First-principles data

Within G0W0@ωB97X-D3(BJ)//ωB97X-D3(BJ), gaseous RuI(CO)3 (name: tricarbonyliodoruthenium) (remark: not checked against measurements) is found to have a binding energy of occupied level 7 (counted from the highest, with levels of like energy grouped) of 10.3 eV, a binding energy of occupied level 8 (counted from the highest, with levels of like energy grouped) of 10.6 eV, a binding energy of occupied level 9 (counted from the highest, with levels of like energy grouped) of 11.0 eV, a binding energy of occupied level 10 (counted from the highest, with levels of like energy grouped) of 15.1 eV, a binding energy of occupied level 11 (counted from the highest, with levels of like energy grouped) of 16.3 eV and a binding energy of occupied level 12 (counted from the highest, with levels of like energy grouped) of 17.0 eV.
gaseous MoF3(NH2) (name: amidotrifluoromolybdenum) was studied in G0W0@ωB97X-D3(BJ)//ωB97X-D3(BJ) (remark: not checked against measurements), where its binding energy of occupied level 7 (counted from the highest, with levels of like energy grouped) equals 14.8 eV, its binding energy of occupied level 8 (counted from the highest, with levels of like energy grouped) equals 15.3 eV, its binding energy of occupied level 9 (counted from the highest, with levels of like energy grouped) equals 15.8 eV, its binding energy of occupied level 10 (counted from the highest, with levels of like energy grouped) equals 15.9 eV, its binding energy of occupied level 11 (counted from the highest, with levels of like energy grouped) equals 16.2 eV and its binding energy of occupied level 12 (counted from the highest, with levels of like energy grouped) equals 17.8 eV.
gaseous Mo(dmae)2 (name: bis(2-dimethylaminoethoxo)molybdenum) was studied in G0W0@ωB97X-D3(BJ)//ωB97X-D3(BJ) (remark: not checked against measurements; a ground state's spin is unsure), where its binding energy of occupied level 7 (counted from the highest, with levels of like energy grouped) equals 8.7 eV, its binding energy of occupied level 8 (counted from the highest, with levels of like energy grouped) equals 9.3 eV, its binding energy of occupied level 9 (counted from the highest, with levels of like energy grouped) equals 9.5 eV, its binding energy of occupied level 10 (counted from the highest, with levels of like energy grouped) equals 9.7 eV, its binding energy of occupied level 11 (counted from the highest, with levels of like energy grouped) equals 9.9 eV and its binding energy of occupied level 12 (counted from the highest, with levels of like energy grouped) equals 10.9 eV.
gaseous ScCl2(NiPr2) (name: dichloro(diisopropylamido)scandium) was studied in G0W0@ωB97X-D3(BJ)//ωB97X-D3(BJ) (remark: not checked against measurements), where its binding energy of occupied level 7 (counted from the highest, with levels of like energy grouped) equals 12.4 eV, its binding energy of occupied level 8 (counted from the highest, with levels of like energy grouped) equals 12.8 eV, its binding energy of occupied level 9 (counted from the highest, with levels of like energy grouped) equals 13.3 eV, its binding energy of occupied level 10 (counted from the highest, with levels of like energy grouped) equals 13.4 eV, its binding energy of occupied level 11 (counted from the highest, with levels of like energy grouped) equals 14.5 eV and its binding energy of occupied level 12 (counted from the highest, with levels of like energy grouped) equals 15.0 eV.
Within G0W0@ωB97X-D3(BJ)//ωB97X-D3(BJ), gaseous Zr(OiPr)3 (name: triisopropoxozirconium) (remark: not checked against measurements) is found to have a binding energy of occupied level 7 (counted from the highest, with levels of like energy grouped) of 13.7 eV, a binding energy of occupied level 8 (counted from the highest, with levels of like energy grouped) of 14.7 eV, a binding energy of occupied level 9 (counted from the highest, with levels of like energy grouped) of 15.3 eV, a binding energy of occupied level 10 (counted from the highest, with levels of like energy grouped) of 16.1 eV, a binding energy of occupied level 11 (counted from the highest, with levels of like energy grouped) of 19.0 eV and a binding energy of occupied level 12 (counted from the highest, with levels of like energy grouped) of 19.2 eV.
Within G0W0@ωB97X-D3(BJ)//ωB97X-D3(BJ), gaseous PtO2 (name: platinum dioxide) (remark: not checked against measurements) is found to have a binding energy of occupied level 7 (counted from the highest, with levels of like energy grouped) of 29.4 eV and a binding energy of occupied level 8 (counted from the highest, with levels of like energy grouped) of 31.6 eV.
Within G0W0@ωB97X-D3(BJ)//ωB97X-D3(BJ), gaseous SiCl2(NCO) (name: dichloro(isocyanato)silicon) (remark: not checked against measurements) is found to have a binding energy of occupied level 7 (counted from the highest, with levels of like energy grouped) of 13.0 eV, a binding energy of occupied level 8 (counted from the highest, with levels of like energy grouped) of 13.4 eV, a binding energy of occupied level 9 (counted from the highest, with levels of like energy grouped) of 13.8 eV, a binding energy of occupied level 10 (counted from the highest, with levels of like energy grouped) of 14.7 eV, a binding energy of occupied level 11 (counted from the highest, with levels of like energy grouped) of 15.9 eV and a binding energy of occupied level 12 (counted from the highest, with levels of like energy grouped) of 16.3 eV.
gaseous In(iPr-fmd)2 (name: bis(N,N'-diisopropylformamidinato)indium) was studied in G0W0@ωB97X-D3(BJ)//ωB97X-D3(BJ) (remark: not checked against measurements), where its binding energy of occupied level 7 (counted from the highest, with levels of like energy grouped) equals 10.5 eV, its binding energy of occupied level 8 (counted from the highest, with levels of like energy grouped) equals 11.4 eV, its binding energy of occupied level 9 (counted from the highest, with levels of like energy grouped) equals 11.9 eV, its binding energy of occupied level 10 (counted from the highest, with levels of like energy grouped) equals 12.0 eV, its binding energy of occupied level 11 (counted from the highest, with levels of like energy grouped) equals 12.2 eV and its binding energy of occupied level 12 (counted from the highest, with levels of like energy grouped) equals 12.6 eV.
Within G0W0@ωB97X-D3(BJ)//ωB97X-D3(BJ), gaseous CHBrI2 (name: bromodiiodomethane) is found to have a binding energy of occupied level 7 (counted from the highest, with levels of like energy grouped) of 15.5 eV and a binding energy of occupied level 8 (counted from the highest, with levels of like energy grouped) of 19.8 eV.
gaseous ScH(NMe2)2 (name: bis(dimethylamido)hydridoscandium) was studied in G0W0@ωB97X-D3(BJ)//ωB97X-D3(BJ) (remark: not checked against measurements), where its binding energy of occupied level 7 (counted from the highest, with levels of like energy grouped) equals 13.8 eV, its binding energy of occupied level 8 (counted from the highest, with levels of like energy grouped) equals 15.0 eV, its binding energy of occupied level 9 (counted from the highest, with levels of like energy grouped) equals 15.3 eV, its binding energy of occupied level 10 (counted from the highest, with levels of like energy grouped) equals 15.3 eV, its binding energy of occupied level 11 (counted from the highest, with levels of like energy grouped) equals 15.8 eV and its binding energy of occupied level 12 (counted from the highest, with levels of like energy grouped) equals 19.7 eV.
gaseous TiCl(OH) (name: chloro(hydroxo)titanium) was studied in G0W0@ωB97X-D3(BJ)//ωB97X-D3(BJ) (remark: not checked against measurements), where its binding energy of occupied level 7 (counted from the highest, with levels of like energy grouped) equals 23.7 eV and its binding energy of occupied level 8 (counted from the highest, with levels of like energy grouped) equals 30.3 eV.
Within G0W0@ωB97X-D3(BJ)//ωB97X-D3(BJ), gaseous Ir(C4H6) (name: (butadiene)iridium) (remark: not checked against measurements) is found to have a binding energy of occupied level 7 (counted from the highest, with levels of like energy grouped) of 9.7 eV, a binding energy of occupied level 8 (counted from the highest, with levels of like energy grouped) of 10.2 eV, a binding energy of occupied level 9 (counted from the highest, with levels of like energy grouped) of 10.8 eV, a binding energy of occupied level 10 (counted from the highest, with levels of like energy grouped) of 12.3 eV, a binding energy of occupied level 11 (counted from the highest, with levels of like energy grouped) of 13.5 eV and a binding energy of occupied level 12 (counted from the highest, with levels of like energy grouped) of 13.8 eV.